| Crystal | Space group | Case | Method | Remark | Result |
|---|---|---|---|---|---|
| Ti | P6/mmm, No. 191 | (112̄0) in-plane biaxial strain of +1.6% | EAM (force field) | - | total energy per atom referenced to zero strain 4.904 meV per atom; mean biaxial stress (tension positive) 2.705 GPa |
| LaTeCl | P4/nmm | -1.2% uniaxial strain along [110] | DFT (PBEsol) | - | minimum optical phonon frequency ω_min at the Γ point (imaginary modes negative) 60.99 cm-1 |
| MgRuO₃ | C2/c, No. 15 | - | DFT (PBE) | - | magnetic moment per atom 0.40 μ_B/atom |
| orthorhombic CsSnBr₃ | - | - | r2SCAN meta-GGA | - | enthalpy of formation -1.47 eV atom⁻¹ |
| LaPdIn₂ | Cmmm, No. 65 | - | DFT (PBEsol) | - | enthalpy of formation -0.63 eV atom⁻¹ |
| ScGe₂SbTe₅ | P3m1, No. 156 | - | rev-vdW-DF2 | - | atomic volume 29.1 Å³/atom |
| PbSnSe2Te | - | sheet | r2SCAN meta-GGA | doubtful | work function φ 5.39 eV |
| MgCd₂SnO₄ | P3m1, No. 156 | - | DFT (PBEsol) | - | atomic volume 15.7 Å³/atom |